Relaxed structures from a DFT study of these cases:
- a Si vacancy with added 2 H near the interface of HfO2 on Si(001)
- a Si vacancy near the interface of HfO2 on Si(001)

They can include metastable forms and reference structures, such as a clean host or a free molecule. Learned potentials proposed many of the starting structures, and made any amorphous part.

A periodic cell (H6Hf39O90Si103, charge +4), relaxed in r2SCAN:
238
Lattice="10.8885 0 0 0 10.8885 0 -0.3885 -0.5417 31.6355" pbc="T T T"
O 1.365 9.364 0.141
O 1.29 4.179 0.211
Si 7.667 8.342 0.385
Si 5.376 10.677 0.448
Si 0.195 10.485 0.455
Si 2.454 3.053 0.553
Si 7.481 3.175 0.701
Si 5.852 4.962 0.747
Si 0.056 5.175 0.681
Si 2.417 8.218 0.674
Si 1.286 1.309 1.702
Si 9.36 9.449 1.694
Si 6.59 1.322 1.812
Si 9.364 3.99 1.903
Si 4.02 4.081 1.944
Si 6.743 6.771 1.907
Si 3.961 9.469 1.888
Si 1.2 6.741 1.98
Si 8.063 -0.032 3.097
Si 2.611 0.005 3.183
Si 10.778 2.591 3.154
Si 5.337 8.11 3.231
Si 10.679 8.137 3.203
Si 5.291 2.639 3.279
Si 2.646 5.435 3.278
Si 8.124 5.446 3.276
Si 9.415 1.281 4.536
Si 1.253 4.004 4.526
Si 1.216 9.507 4.517
Si 6.725 9.505 4.517
Si 3.953 1.296 4.62
Si 6.71 4.05 4.569
Si 3.977 6.791 4.627
Si 9.445 6.776 4.645
Si 5.364 -0.056 5.916
Si 10.77 -0.048 5.918
Si 2.61 2.686 5.93
Si 8.089 2.676 5.906
Si -0.061 5.384 5.921
Si 5.35 5.411 5.942
Si 2.587 8.161 5.919
Si 8.053 8.153 5.92
Si 1.268 1.312 7.263
Si 6.716 1.322 7.273
Si 3.985 4.045 7.29
Si 9.47 4.028 7.274
Si 1.271 6.756 7.292
Si 6.705 6.8 7.283
Si 3.984 9.493 7.271
Si 9.419 9.482 7.288
Si 2.642 -0.025 8.624
Si 8.067 -0.042 8.641
Si -0.025 2.684 8.637
Si 5.352 2.68 8.639
Si 8.092 5.419 8.58
Si -0.101 8.124 8.635
Si 2.642 5.407 8.659
Si 5.328 8.144 8.65
Si 9.503 1.299 9.935
Si 6.744 4.071 9.939
Si 3.978 1.332 10.02
Si 9.431 6.747 9.976
Si 3.987 6.773 10.018
Si 1.298 9.483 9.967
Si 6.658 9.533 10.021
Si 1.347 4.012 10.054
Si 8.183 2.722 11.206
Si -0.024 -0.03 11.324
Si -0.051 5.398 11.316
Si 5.365 5.386 11.332
Si 8.011 8.101 11.288
Si 5.32 0.039 11.433
Si 2.638 8.156 11.369
Si 2.727 2.669 11.504
Si 9.44 9.447 12.525
Si 6.787 1.52 12.603
Si 9.479 4.045 12.651
Si 1.307 6.73 12.683
Si 6.67 6.745 12.699
Si 1.273 1.311 12.813
Si 3.925 9.534 12.797
Si 4.191 4.031 12.88
Si 8.129 0.032 13.756
Si 10.607 7.962 13.893
Si 7.878 5.157 13.952
Si -0.102 2.718 14.119
Si 2.682 5.359 14.086
Si 5.292 8.115 14.073
Si 6.199 3.271 14.161
Si 2.49 -0.116 14.256
Si 6.748 9.629 15.075
Si 9.229 1.391 15.31
Si 9.306 6.579 15.335
Si 0.969 9.325 15.306
Si 1.295 4.072 15.498
Si 3.824 6.858 15.516
Si 7.227 2.422 16.167
Si 3.373 0.731 16.33
Si 8.068 8.271 16.384
Si 10.303 10.586 16.541
Si 1.823 7.607 16.649
Si 5.57 -0.038 16.659
Si 0.224 5.804 16.675
Si 2.818 2.963 16.955
H 7.471 3.556 17.124
O 6.524 1.263 17.202
Si 4.743 5.475 17.212
O 9.152 9.436 17.185
O 4.097 4.002 17.356
O 6.99 7.604 17.366
O 2.692 0.018 17.7
O 5.238 9.799 17.909
O -0.184 0.244 18.074
H 1.995 8.074 18.05
O -0.131 5.37 18.208
O 2.324 2.649 18.517
O 5.532 5.861 18.539
H 7.552 1.272 18.772
H 6.072 2.846 18.81
Hf 5.906 8.011 19.008
Hf 9.192 10.111 19.224
Hf 3.637 10.039 19.3
O 7.656 8.953 19.441
Hf 1.035 1.365 19.468
O 3.759 7.878 19.503
O 7.865 0.882 19.616
O 5.84 3.254 19.653
O 10.568 2.774 19.82
O 4.38 1.044 19.918
Hf 10.036 4.823 19.939
O 8.5 6.148 19.936
Hf 3.8 3.179 20.305
O 10.015 8.678 20.315
O 1.9 10.404 20.264
O 2.39 4.618 20.541
Hf 6.781 5.038 20.504
O 5.303 9.58 20.479
O 8.391 3.706 20.556
O 10.274 0.342 20.704
O 6.403 7.141 20.798
Hf 6.099 0.511 20.939
O 2.059 2.057 21.126
O 4.746 5.032 21.082
Hf 3.201 6.637 21.097
Hf 8.243 7.857 21.238
Hf 9.141 2.006 21.394
O 0.207 5.338 21.542
Hf 0.561 9.535 21.546
O 1.434 7.714 21.636
O 7.455 9.924 21.841
O 7.181 1.794 22.135
O 4.14 2.798 22.278
Hf 1.499 3.919 22.321
O 4.167 7.745 22.341
O 4.882 0.122 22.546
O 6.869 4.981 22.496
O 9.057 6.428 22.508
O 10.523 2.85 22.564
Hf 3.028 0.994 22.878
O 2.954 5.432 22.95
Hf 5.535 8.998 22.884
O 1.172 -0.028 22.982
O 10.092 8.82 22.966
Hf 0.073 6.794 23.099
Hf 4.967 4.56 23.274
O 7.347 8.021 23.299
O 9.152 0.787 23.416
O 1.964 2.417 23.743
Hf 8.466 9.788 23.818
Hf 0.127 1.511 24.139
O 0.779 5.069 24.078
Hf 7.781 6.007 24.111
Hf 6.885 1.61 24.224
O 6.577 -0.403 24.399
O 6.09 3.356 24.357
O 1.589 7.762 24.396
O 5.666 6.098 24.498
O 3.172 -0.132 24.598
O 4.875 8.678 24.797
O 9.889 6.691 24.913
Hf 2.585 5.998 25.004
O 3.691 4.27 25.13
O 8.517 4.454 25.275
Hf 1.641 9.52 25.47
O 5.147 1.457 25.61
O 0.192 2.866 25.57
O 0.621 0.354 25.723
O 8.062 1.58 25.824
O 8.778 9.641 25.752
Hf 10.482 4.831 25.854
O 7.595 7.079 25.879
Hf 4.734 10.393 25.961
Hf 5.627 7.331 26.177
Hf 4.349 3.047 26.543
O 3.622 6.874 26.502
O 1.389 5.684 26.585
Hf 9.347 7.787 26.667
O 0.297 8.705 26.803
O 5.934 4.243 26.93
O 3.058 9.506 26.869
Hf 7.786 3.346 26.976
O 6.169 9.263 27.044
Hf 7.989 -0.103 27.411
Hf 0.461 1.845 27.427
O 2.472 2.736 27.4
O 9.781 3.437 27.407
O 9.852 6.026 27.568
O 9.804 0.53 27.918
O 4.453 0.388 27.981
O 7.055 1.723 28.047
O 6.101 6.785 28.136
Hf 2.352 6.715 28.202
O 8.854 8.949 28.275
O 1.415 0.239 28.525
O 3.671 5.297 28.684
O 4.73 2.991 28.785
O 7.812 4.356 28.805
Hf -0.09 9.757 28.79
Hf 5.838 4.949 28.947
Hf 3.122 9.97 28.94
O 1.62 8.514 29.047
O 0.513 2.985 29.134
Hf 10.099 4.666 29.104
O 6.89 -0.413 29.222
Hf 2.48 3.645 29.242
O 1.193 5.404 29.213
O 4.314 8.402 29.207
Hf 6.323 8.502 29.271
Hf 5.609 1.211 29.363
O 7.474 7.321 30.471
O 4.402 -0.096 30.637
O 10.221 10.3 30.577
O 2.823 2.372 30.735
H 7.246 2.302 30.834
O 5.323 4.892 30.828
O 9.804 5.151 30.972
H 2.669 7.012 31.133
O 6.09 8.98 31.531

A periodic cell (H6Hf39O90Si103, charge +3, net moment 1 μB), relaxed in r2SCAN:
238
Lattice="10.8885 0 0 0 10.8885 0 -0.3885 -0.5417 31.6355" pbc="T T T"
O 1.295 4.178 0.223
O 1.389 9.368 0.153
Si 7.683 8.356 0.385
Si 5.395 10.69 0.445
Si 0.213 10.482 0.451
Si 2.464 3.056 0.553
Si 7.503 3.176 0.712
Si 5.874 4.963 0.744
Si 0.059 5.176 0.679
Si 2.44 8.22 0.683
Si 1.3 1.31 1.705
Si 9.379 9.453 1.702
Si 6.607 1.327 1.824
Si 9.379 3.995 1.92
Si 4.038 4.083 1.943
Si 6.76 6.777 1.907
Si 3.984 9.476 1.893
Si 1.212 6.742 1.98
Si 8.082 -0.028 3.108
Si 2.628 0.008 3.19
Si 10.797 2.593 3.165
Si 5.356 8.114 3.239
Si 10.698 8.14 3.212
Si 5.307 2.644 3.288
Si 2.663 5.437 3.281
Si 8.138 5.454 3.287
Si 1.274 4.006 4.537
Si 1.235 9.51 4.529
Si 6.745 9.507 4.529
Si 3.971 1.3 4.63
Si 9.434 1.283 4.55
Si 6.726 4.053 4.582
Si 3.995 6.793 4.635
Si 9.463 6.78 4.657
Si 5.383 -0.054 5.929
Si 10.79 -0.046 5.934
Si 2.631 2.689 5.945
Si 8.107 2.679 5.921
Si -0.041 5.387 5.934
Si 2.606 8.162 5.933
Si 8.074 8.156 5.936
Si 5.368 5.414 5.957
Si 1.289 1.315 7.28
Si 6.736 1.322 7.291
Si 4.006 4.047 7.309
Si 9.491 4.03 7.29
Si 1.291 6.759 7.31
Si 6.727 6.801 7.3
Si 4.005 9.493 7.289
Si 9.439 9.484 7.306
Si 2.665 -0.021 8.644
Si 8.116 5.421 8.6
Si 8.086 -0.043 8.663
Si -0.003 2.687 8.656
Si 5.375 2.681 8.66
Si 2.663 5.409 8.68
Si -0.081 8.126 8.657
Si 5.35 8.143 8.671
Si 4.002 1.335 10.045
Si 9.523 1.304 9.954
Si 6.768 4.075 9.96
Si 9.454 6.747 10.004
Si 4.009 6.773 10.044
Si 1.321 9.487 9.986
Si 6.679 9.529 10.047
Si 1.368 4.017 10.078
Si 8.209 2.728 11.23
Si -0.001 -0.025 11.343
Si 8.025 8.09 11.32
Si -0.021 5.406 11.35
Si 5.391 5.383 11.362
Si 2.657 8.161 11.392
Si 5.337 0.033 11.459
Si 2.753 2.676 11.529
Si 9.472 9.435 12.538
Si 6.813 1.515 12.619
Si 9.507 4.048 12.682
Si 1.352 6.726 12.721
Si 6.678 6.743 12.745
Si 1.303 1.314 12.834
Si 3.949 9.525 12.83
Si 4.205 4.045 12.919
Si 8.161 0.029 13.758
Si 10.644 7.967 13.914
Si 7.91 5.156 13.993
Si -0.049 2.737 14.147
Si 5.261 8.074 14.13
Si 6.223 3.254 14.187
Si 2.747 5.406 14.152
Si 2.513 -0.111 14.282
Si 6.77 9.604 15.044
Si 9.283 1.377 15.303
Si 0.988 9.33 15.342
Si 9.339 6.592 15.359
Si 1.349 4.099 15.531
Si 3.896 6.816 15.682
Si 7.328 2.441 16.155
Si 3.396 0.776 16.349
Si 8.076 8.276 16.393
Si 5.553 -0.123 16.63
Si 10.311 10.574 16.564
Si 0.263 5.834 16.694
Si 1.863 7.632 16.674
Si 2.879 3.024 17.013
H 7.554 3.491 17.193
Si 5.133 5.309 17.151
O 9.124 9.464 17.19
O 6.615 1.191 17.266
O 6.977 7.601 17.338
O 4.112 4.025 17.534
O 2.716 0.027 17.691
O 5.234 9.76 17.895
O -0.192 0.243 18.088
H 1.96 8.115 18.079
H 7.122 1.06 18.166
O -0.119 5.394 18.218
O 2.305 2.638 18.528
O 5.646 5.835 18.634
H 6.204 2.828 18.939
Hf 5.902 7.961 19.007
Hf 9.11 10.189 19.238
Hf 3.639 10.034 19.304
O 7.646 8.914 19.428
Hf 1.014 1.366 19.472
O 3.761 7.875 19.506
O 7.792 0.846 19.572
O 5.869 3.231 19.746
O 10.557 2.792 19.797
O 4.385 1.049 19.884
Hf 10.03 4.841 19.937
O 8.499 6.174 19.937
Hf 3.792 3.192 20.258
O 9.981 8.729 20.326
O 1.905 10.403 20.265
O 8.384 3.732 20.54
O 2.377 4.618 20.536
Hf 6.767 5.069 20.49
O 5.303 9.591 20.474
O 10.277 0.37 20.701
Hf 6.144 0.536 20.868
O 6.391 7.171 20.851
O 2.056 2.055 21.117
O 4.73 5.048 21.086
Hf 3.197 6.637 21.084
Hf 8.249 7.873 21.233
Hf 9.11 2.014 21.345
O 0.201 5.333 21.546
Hf 0.544 9.533 21.526
O 1.41 7.709 21.622
O 7.449 9.915 21.845
O 7.174 1.803 22.125
O 4.117 2.812 22.255
Hf 1.5 3.907 22.307
O 4.129 7.774 22.333
O 4.889 0.136 22.532
O 10.514 2.835 22.536
O 6.853 4.98 22.501
O 9.051 6.426 22.506
Hf 3.034 0.991 22.845
Hf 5.536 9.01 22.822
O 2.946 5.435 22.945
O 1.164 -0.033 22.973
O 10.092 8.819 22.975
Hf 0.066 6.792 23.089
Hf 4.955 4.548 23.254
O 7.344 8.022 23.314
O 9.131 0.784 23.415
O 1.96 2.406 23.729
Hf 8.458 9.782 23.814
Hf 0.118 1.502 24.103
O 0.774 5.065 24.073
Hf 7.763 6.012 24.093
Hf 6.873 1.601 24.195
O 6.568 -0.405 24.403
O 6.07 3.344 24.359
O 1.582 7.759 24.395
O 5.644 6.089 24.495
O 3.161 -0.142 24.584
O 4.878 8.671 24.772
O 9.883 6.687 24.911
Hf 2.579 5.994 24.986
O 3.671 4.26 25.121
O 8.505 4.452 25.261
O 0.174 2.855 25.549
Hf 1.637 9.523 25.451
O 5.131 1.447 25.593
O 0.607 0.351 25.71
O 8.041 1.575 25.815
Hf 10.47 4.822 25.835
O 8.771 9.632 25.751
O 7.582 7.062 25.886
Hf 4.735 10.38 25.922
Hf 5.612 7.33 26.154
Hf 4.337 3.036 26.517
O 3.612 6.861 26.501
O 1.378 5.671 26.572
Hf 9.336 7.778 26.655
O 0.291 8.699 26.803
Hf 7.769 3.344 26.947
O 5.915 4.238 26.92
O 3.058 9.493 26.855
O 6.168 9.263 27.037
Hf 7.976 -0.102 27.391
Hf 0.447 1.836 27.399
O 2.457 2.728 27.383
O 9.765 3.424 27.392
O 9.845 6.016 27.562
O 9.795 0.519 27.909
O 4.445 0.388 27.966
O 7.046 1.729 28.037
O 6.086 6.784 28.132
Hf 2.315 6.694 28.177
O 8.839 8.939 28.271
O 1.409 0.23 28.509
O 3.648 5.302 28.698
O 4.708 2.992 28.774
O 7.799 4.357 28.787
Hf -0.094 9.749 28.768
Hf 5.821 4.946 28.927
Hf 3.125 9.958 28.914
O 1.627 8.5 29.037
O 0.497 2.971 29.121
Hf 10.074 4.648 29.089
O 6.89 -0.405 29.213
Hf 2.463 3.634 29.224
O 1.169 5.387 29.204
O 4.352 8.44 29.238
Hf 5.594 1.21 29.339
Hf 6.353 8.504 29.253
O 7.498 7.333 30.477
O 10.236 10.279 30.573
O 4.416 -0.068 30.65
O 2.816 2.377 30.731
O 5.349 4.883 30.824
H 7.282 2.302 30.852
O 9.801 5.13 30.968
H 2.69 7.011 31.145
O 6.115 8.997 31.539

A periodic cell (H6Hf39O90Si103, charge +2), relaxed in r2SCAN:
238
Lattice="10.8885 0 0 0 10.8885 0 -0.3885 -0.5417 31.6355" pbc="T T T"
O 1.313 9.334 0.148
O 1.214 4.137 0.233
Si 7.628 8.342 0.381
Si 0.157 10.473 0.433
Si 5.34 10.673 0.437
Si 2.412 3.045 0.538
Si 7.439 3.157 0.718
Si 5.82 4.95 0.732
Si -0.001 5.161 0.667
Si 2.376 8.201 0.681
Si 1.246 1.294 1.692
Si 9.316 9.447 1.688
Si 6.534 1.308 1.822
Si 9.312 3.988 1.913
Si 3.975 4.073 1.929
Si 6.698 6.763 1.901
Si 3.918 9.464 1.884
Si 1.149 6.721 1.976
Si 8.008 -0.047 3.1
Si 10.73 2.576 3.15
Si 2.557 -0.011 3.186
Si 5.285 8.095 3.229
Si 10.626 8.123 3.198
Si 5.223 2.623 3.279
Si 2.595 5.412 3.273
Si 8.063 5.436 3.29
Si 9.356 1.269 4.534
Si 1.202 3.986 4.529
Si 1.158 9.489 4.519
Si 6.67 9.49 4.522
Si 3.886 1.283 4.636
Si 6.639 4.028 4.57
Si 3.922 6.769 4.623
Si 9.392 6.77 4.654
Si 5.302 -0.078 5.926
Si 10.699 -0.071 5.919
Si 8.02 2.658 5.906
Si 10.777 5.37 5.926
Si 2.526 8.13 5.914
Si 7.996 8.143 5.936
Si 2.531 2.664 5.957
Si 5.282 5.383 5.951
Si 1.161 1.292 7.284
Si 6.657 1.298 7.287
Si 3.91 4.026 7.314
Si 9.397 4.02 7.263
Si 1.218 6.739 7.311
Si 6.648 6.771 7.28
Si 3.917 9.453 7.269
Si 9.36 9.47 7.317
Si 2.545 -0.075 8.6
Si 5.29 2.656 8.648
Si 8.053 5.419 8.587
Si 5.263 8.092 8.649
Si 8.003 -0.057 8.681
Si 10.728 2.665 8.662
Si 2.568 5.385 8.702
Si 10.728 8.098 8.664
Si 6.705 4.07 9.922
Si 3.882 1.268 9.963
Si 9.374 1.315 10.032
Si 9.382 6.731 10.03
Si 1.226 9.459 10.001
Si 6.604 9.463 10.016
Si 1.209 3.995 10.058
Si 3.951 6.731 10.06
Si 7.992 2.723 11.338
Si -0.099 -0.03 11.359
Si 5.231 -0.037 11.366
Si 2.621 2.628 11.409
Si 5.356 5.327 11.367
Si 10.734 5.356 11.414
Si 2.587 8.12 11.392
Si 7.957 8.077 11.354
Si 6.327 1.642 12.593
Si 9.309 9.537 12.581
Si 4.273 3.718 12.714
Si 1.322 6.655 12.717
Si 1.246 1.299 12.82
Si 9.337 4.029 12.799
Si 6.655 6.688 12.784
Si 3.892 9.503 12.806
Si 7.877 0.215 13.78
Si 10.666 8.069 13.898
Si -0.114 2.697 14.144
Si 2.879 5.211 14.079
Si 5.25 8.078 14.083
Si 7.932 5.294 14.232
Si 2.53 -0.076 14.287
Si 6.734 9.582 15.07
Si 9.265 1.326 15.326
Si 9.462 6.695 15.359
Si 1.075 9.316 15.364
Si 6.402 3.944 15.485
Si 1.342 4.062 15.467
Si 3.994 6.721 15.593
Si 3.479 0.749 16.379
Si 8.138 8.294 16.374
Si 10.365 10.542 16.549
Si 1.991 7.559 16.607
Si 5.662 -0.084 16.707
Si 7.626 2.356 16.672
Si 0.333 5.822 16.677
Si 2.82 2.969 16.954
Si 5.405 5.354 17.02
O 9.173 9.451 17.211
O 6.684 1.089 17.274
O 7.039 7.579 17.311
O 3.929 4.267 17.613
O 2.758 0.073 17.745
H 8.256 2.822 17.967
H 3.316 4.9 18.039
H 2.142 8.023 18.014
O 5.275 9.762 17.958
O -0.168 0.25 18.079
O -0.036 5.369 18.204
O 2.31 2.673 18.503
O 5.756 5.774 18.591
H 7.929 1.684 19.041
Hf 5.969 7.934 18.971
Hf 9.19 10.155 19.25
O 7.654 8.975 19.422
Hf 3.724 10.053 19.357
Hf 1.093 1.341 19.467
O 3.882 7.92 19.53
O 7.999 0.988 19.736
O 10.624 2.761 19.818
Hf 10.103 4.815 19.937
O 8.547 6.118 19.932
O 4.245 1.097 20.008
O 5.919 3.009 20.089
Hf 3.881 3.22 20.278
O 10.025 8.705 20.317
O 1.951 10.375 20.273
O 2.462 4.686 20.514
Hf 6.809 4.94 20.484
O 8.494 3.706 20.62
O 5.337 9.807 20.632
O 10.373 0.34 20.706
O 6.437 7.15 20.784
Hf 6.126 0.884 20.861
O 2.058 2.078 21.137
O 4.795 5.125 21.097
Hf 3.303 6.714 21.14
Hf 8.261 7.841 21.206
Hf 9.264 2.008 21.449
O 0.275 5.311 21.549
Hf 0.592 9.541 21.547
O 1.472 7.715 21.615
O 7.572 9.988 21.843
O 7.329 1.884 22.223
O 4.009 2.96 22.301
Hf 1.635 3.928 22.316
O 4.232 7.917 22.331
O 6.908 4.966 22.518
O 9.11 6.439 22.485
O -0.229 2.874 22.592
O 5.121 0.503 22.657
Hf 3.089 1.027 22.809
Hf 5.651 9.185 22.793
O 1.236 -0.041 22.992
O 3.016 5.539 22.959
O 10.177 8.805 23.003
Hf 0.13 6.78 23.064
O 7.375 8.04 23.241
Hf 4.995 4.62 23.26
O 9.334 0.742 23.367
O 2.068 2.379 23.782
Hf 8.547 9.815 23.772
Hf 0.222 1.515 24.124
O 0.848 5.073 24.081
Hf 7.826 6.04 24.072
Hf 6.726 1.579 24.154
O 5.967 3.337 24.418
O 1.615 7.77 24.373
O 6.634 10.429 24.416
O 3.257 -0.234 24.477
O 5.715 6.09 24.507
O 4.953 8.658 24.78
O 9.931 6.678 24.89
Hf 2.606 6.043 25.011
O 3.669 4.317 25.122
O 8.535 4.462 25.247
Hf 1.674 9.541 25.394
O 5.067 1.403 25.598
O 0.231 2.879 25.562
O 0.707 0.382 25.739
O 7.977 1.565 25.743
O 8.827 9.65 25.734
Hf 10.51 4.836 25.827
O 7.639 7.104 25.852
Hf 4.745 10.336 25.934
Hf 5.666 7.327 26.141
Hf 4.368 3.064 26.464
O 3.65 6.902 26.516
O 1.404 5.712 26.59
Hf 9.395 7.8 26.626
O 0.335 8.725 26.771
O 3.052 9.528 26.836
Hf 7.799 3.323 26.901
O 5.954 4.236 26.916
O 6.204 9.252 27.059
Hf 7.997 -0.121 27.364
Hf 0.481 1.849 27.4
O 2.501 2.735 27.365
O 9.783 3.423 27.379
O 9.872 6.025 27.548
O 9.816 0.532 27.871
O 4.481 0.349 27.981
O 7.077 1.707 28.016
O 6.128 6.774 28.126
Hf 2.373 6.721 28.198
O 8.888 8.944 28.248
O 1.429 0.253 28.537
O 3.694 5.3 28.676
O 4.744 2.976 28.764
O 7.83 4.336 28.772
Hf -0.078 9.762 28.751
Hf 5.869 4.931 28.92
Hf 3.126 9.979 28.916
O 1.625 8.519 29.038
O 0.533 2.995 29.103
Hf 10.105 4.658 29.068
O 6.918 -0.426 29.219
Hf 2.51 3.645 29.198
O 1.215 5.4 29.211
O 4.309 8.394 29.193
Hf 6.317 8.497 29.24
Hf 5.636 1.198 29.324
O 7.457 7.327 30.473
O 4.389 -0.09 30.629
O 10.213 10.288 30.551
O 2.791 2.395 30.728
O 5.335 4.866 30.81
H 7.228 2.283 30.856
O 9.779 5.13 30.943
H 2.636 6.995 31.145
O 6.054 8.975 31.536

A periodic cell (H6Hf39O90Si103, charge +4), relaxed in r2SCAN:
238
Lattice="10.8885 0 0 0 10.8885 0 -0.3885 -0.5417 31.6355" pbc="T T T"
O 1.265 4.167 0.224
O 1.36 9.37 0.151
Si 7.667 8.354 0.391
Si 0.189 10.491 0.448
Si 5.378 10.686 0.448
Si 2.444 3.057 0.542
Si 7.478 3.176 0.706
Si 5.849 4.962 0.748
Si 0.038 5.177 0.669
Si 2.413 8.221 0.671
Si 1.279 1.314 1.694
Si 9.356 9.459 1.696
Si 6.583 1.329 1.817
Si 9.352 3.998 1.905
Si 4.01 4.085 1.937
Si 6.735 6.778 1.903
Si 3.956 9.475 1.882
Si 1.187 6.743 1.967
Si 8.056 -0.024 3.095
Si 10.771 2.597 3.145
Si 2.602 0.01 3.174
Si 5.328 8.116 3.224
Si 10.672 8.143 3.195
Si 5.279 2.645 3.274
Si 2.635 5.441 3.266
Si 8.112 5.455 3.273
Si 9.406 1.291 4.528
Si 1.243 4.011 4.515
Si 1.205 9.514 4.506
Si 6.715 9.512 4.509
Si 3.941 1.303 4.611
Si 6.694 4.06 4.56
Si 3.964 6.799 4.614
Si 9.434 6.786 4.637
Si 5.353 -0.048 5.904
Si 10.758 -0.041 5.906
Si 2.598 2.693 5.918
Si 8.075 2.686 5.891
Si -0.072 5.393 5.908
Si 5.334 5.421 5.93
Si 2.574 8.168 5.904
Si 8.043 8.162 5.911
Si 1.252 1.322 7.248
Si 6.704 1.332 7.258
Si 9.452 4.04 7.255
Si 3.97 4.055 7.275
Si 1.256 6.769 7.278
Si 6.69 6.81 7.268
Si 3.966 9.503 7.255
Si 9.406 9.492 7.277
Si 2.622 -0.02 8.608
Si 8.053 -0.029 8.626
Si -0.047 2.694 8.613
Si 5.337 2.687 8.619
Si 2.624 5.416 8.642
Si 8.079 5.433 8.562
Si 10.776 8.136 8.623
Si 5.315 8.159 8.63
Si 9.497 1.305 9.921
Si 6.736 4.074 9.911
Si 3.958 1.342 9.994
Si 1.314 4.026 10.025
Si 3.963 6.795 9.991
Si 9.414 6.762 9.96
Si 1.283 9.493 9.96
Si 6.642 9.549 10.001
Si 8.18 2.733 11.184
Si -0.035 -0.02 11.322
Si -0.07 5.415 11.3
Si 5.364 5.41 11.286
Si 8 8.127 11.266
Si 5.287 0.04 11.41
Si 2.621 8.167 11.362
Si 2.679 2.667 11.459
Si 9.413 9.472 12.522
Si 6.768 1.515 12.564
Si 9.469 4.058 12.64
Si 1.273 6.753 12.672
Si 6.658 6.775 12.665
Si 1.262 1.315 12.819
Si 4.086 4.089 12.786
Si 3.904 9.548 12.794
Si 8.082 0.037 13.765
Si 6.152 3.422 13.862
Si 7.894 5.226 13.927
Si 10.586 7.988 13.89
Si 5.274 8.117 14.05
Si -0.099 2.75 14.117
Si 2.642 5.391 14.078
Si 2.49 -0.102 14.277
Si 6.739 9.589 15.078
Si 9.292 1.337 15.284
Si 0.974 9.318 15.313
H 6.306 2.773 15.435
Si 9.32 6.605 15.361
Si 1.309 4.069 15.509
Si 3.815 6.87 15.497
Si 3.385 0.722 16.367
Si 8.076 8.28 16.429
Si 7.461 2.22 16.465
Si 1.835 7.609 16.65
Si 10.325 10.548 16.578
Si 5.566 -0.115 16.68
Si 0.24 5.802 16.686
Si 2.862 2.961 16.957
O 4.168 4.001 17.201
Si 4.715 5.513 17.201
O 9.136 9.461 17.198
O 6.588 1.094 17.269
H 7.588 3.433 17.32
O 7.006 7.592 17.395
O 2.693 0.043 17.739
O 5.207 9.722 17.903
H 2.041 8.064 18.046
O -0.176 0.266 18.072
O -0.118 5.374 18.209
O 2.405 2.687 18.524
O 5.47 5.896 18.533
H 6.333 2.713 19.066
Hf 5.92 8.001 19.057
Hf 9.147 10.242 19.269
Hf 3.683 10.056 19.352
Hf 1.078 1.377 19.485
O 3.771 7.892 19.535
O 7.648 8.995 19.463
O 5.885 3.333 19.652
O 10.614 2.791 19.787
O 7.977 0.896 19.85
O 4.476 1.056 19.93
O 8.528 6.154 19.935
Hf 10.064 4.818 19.96
Hf 3.873 3.174 20.344
O 9.994 8.75 20.33
O 1.961 10.402 20.301
O 5.319 9.577 20.521
O 8.435 3.72 20.61
O 2.444 4.604 20.562
Hf 6.832 5.04 20.582
O 10.402 0.372 20.704
O 6.439 7.133 20.832
Hf 6.235 0.488 20.916
O 2.12 2.046 21.127
O 4.79 5.039 21.119
Hf 3.22 6.643 21.128
Hf 8.287 7.879 21.249
Hf 9.127 1.966 21.385
O 0.249 5.331 21.545
Hf 0.575 9.539 21.545
O 1.442 7.705 21.63
O 7.451 9.887 21.907
O 7.176 1.82 22.198
O 4.167 2.803 22.317
Hf 1.536 3.896 22.329
O 4.187 7.762 22.359
O 10.588 2.827 22.541
O 9.07 6.408 22.493
O 4.964 0.159 22.591
O 6.895 4.923 22.565
Hf 3.073 0.962 22.883
Hf 5.566 9.012 22.914
O 1.203 -0.053 22.998
O 2.978 5.445 22.966
O 10.1 8.797 22.962
Hf 0.086 6.783 23.092
Hf 4.97 4.556 23.311
O 7.376 8.004 23.334
O 9.213 0.738 23.361
O 2.011 2.386 23.75
Hf 8.493 9.783 23.843
Hf 0.155 1.499 24.104
O 0.796 5.061 24.079
Hf 7.804 6.018 24.121
Hf 6.781 1.579 24.221
O 1.583 7.76 24.394
O 6.02 3.339 24.481
O 5.685 6.085 24.518
O 6.599 10.44 24.464
O 3.19 -0.205 24.585
O 4.893 8.639 24.825
O 9.893 6.679 24.91
Hf 2.583 6.013 25.01
O 3.667 4.285 25.134
O 8.526 4.444 25.269
Hf 1.64 9.514 25.465
O 5.079 1.402 25.595
O 0.2 2.852 25.551
O 0.63 0.346 25.721
O 8.03 1.567 25.775
Hf 10.491 4.81 25.842
O 8.813 9.623 25.772
O 7.609 7.056 25.913
Hf 4.729 10.343 25.983
Hf 5.639 7.295 26.197
Hf 4.368 3.049 26.5
O 3.623 6.865 26.521
O 1.384 5.681 26.587
Hf 9.362 7.765 26.681
O 0.311 8.684 26.823
Hf 7.781 3.333 26.935
O 5.933 4.258 26.939
O 3.047 9.486 26.884
O 6.183 9.234 27.074
Hf 7.99 -0.119 27.397
Hf 0.466 1.828 27.4
O 2.486 2.723 27.37
O 9.774 3.405 27.39
O 9.859 5.996 27.568
O 9.803 0.517 27.904
O 4.458 0.356 27.991
O 7.04 1.707 28.006
Hf 2.336 6.699 28.203
O 6.106 6.772 28.165
O 8.859 8.932 28.284
O 1.416 0.23 28.525
O 3.669 5.296 28.697
O 4.728 2.979 28.773
O 7.815 4.326 28.794
Hf -0.088 9.75 28.782
Hf 5.846 4.931 28.946
Hf 3.12 9.957 28.95
O 0.521 2.966 29.113
Hf 10.093 4.63 29.09
O 1.624 8.501 29.067
O 6.909 -0.41 29.229
Hf 2.49 3.63 29.209
O 1.189 5.38 29.213
O 4.336 8.416 29.241
Hf 5.613 1.202 29.343
Hf 6.34 8.503 29.269
O 7.49 7.331 30.487
O 10.216 10.3 30.574
O 4.406 -0.077 30.651
O 2.813 2.38 30.732
H 7.256 2.305 30.844
O 5.326 4.878 30.832
O 9.789 5.135 30.958
H 2.667 7.012 31.136
O 6.098 8.993 31.548
